RbZnInAs2 (space group C2/m), (100) surface, 20.2 Å film / SG4 / calculated smallest direct gap: 0.343 eV
A-type Y2O3 (space group P-3m1), (10-11) surface, 5.5 Å film / PBEsol / calculated smallest direct gap: 1.506 eV; vs measured: bulk Y2O3 (Ia-3): band gap 5.6 eV (approximate value)